According to r²SCAN, the F1 S1 Sm1(100) surface [P4/nmm, No. 129] (3.9 Å thick layer) has a total magnetic moment per atom of 1.7 μB per atom.

According to GGA-PBEsol, Cu2 Mn2 Rb2 S3 Te1 [C2, No. 5] (remark: not the ground state) has a total magnetic moment per atom of 1.0 μB per atom.